Calculated properties

formula & space group & case & theory & nearest-neighbor distance averaged over all atoms [Å] & slab thickness between the outermost nuclei [Å] & shortest interatomic distance [Å] \\
\hline
iridium monoboride (IrB) & P-6m2, hexagonal & (11-20) face, d_slab = 7.5 Å & DFT-r2SCAN & 2.123 & 5.955 & 2.048 \\
Cd6SSe4Te(100) surface & C2, monoclinic & d_slab = 6.5 Å & DFT-HSE06 & 2.588 & 4.646 & 2.520 \\
LaRhGeO(100) surface & P4/nmm, tetragonal & d_slab = 10.3 Å & DFT-r2SCAN & 2.355 & 8.378 & 2.288 \\
CoPTe(010) surface & P2_1/c, monoclinic & d_slab = 11.5 Å & DFT-r2SCAN & 2.283 & 10.52 & 2.096 \\